First-principles data

Crystal  Case  Theory  Remark  Shortest C_ads–Ga_surf bond distance [angstrom]  Shortest C_ads–O_surf bond distance [angstrom]  d_min(H···F) for O-H···F hydrogen bonds donated by the surface [angstrom]  Largest change in carbon-fluorine bond length on adsorption [angstrom]
CF₂/hydroxylated β-Ga₂O₃(010) with terminal and bridging OH coverages of 5.8 and 5.8 nm⁻² respectively  molecularly adsorbed at 0.73 per nm²  r²SCAN+rVV10  at best metastable, as a reacted form is lower in r2SCAN+rVV10; a bond of the surface opens  2.01  1.31  1.71  0.190